{"compound": "LiOH", "system": "neutral O vacancy in a sheet, 24-atom cell", "method": "PBE+D3(BJ)", "remark": "doubtful", "ionization potential [eV]": 4.99}